{"compound": "Al5Ag3", "space_group": "P-4m2", "method": "AM05", "D(E) averaged from about 0.4 eV below to about 0.4 eV above EF [states/eV per atom]": 0.369}
{"compound": "AuKS3", "space_group": "C2/c", "method": "HSE06", "shortest interatomic distance d_min [Å]": 2.079}
{"compound": "cotunnite HfO2", "space_group": "Pnma", "system": "In substituting for Hf, 1 in 8", "method": "OFR2", "remark": "doubtful: it includes the strain energy of another functional's geometry", "ΔE_sub [eV]": 7.89}
{"compound": "stannite-type ZnCu2GeSe4", "system": "Li at the Zn position, substitution level 1/4", "method": "PBEsol", "theoretical HOMO-LUMO gap [eV]": 0.000}